| Formula | System | Functional | Remark | F 1s XPS binding energy referred to the vacuum level of the surface before adsorption and calibrated to a single measured peak [eV] |
|---|---|---|---|---|
| HfO2(-111) (monoclinic, fluorinated, F coverage 18.3 nm⁻²) | surface F atom (bonded to Hf, and to Hf of the adsorbate; 0.1 Å below the adsorbate-free surface's top heavy atom) beside intact adsorbed HfCl4, adsorption density 0.76 nm⁻² | HSE06 ΔSCF on r²SCAN+rVV10 geometries | its lab check passed, but had no case like this; the surface is metastable, as it has a lower form; partly dissociated, with a bond stretched by over 18%; a bond of the surface opens | 691.97 |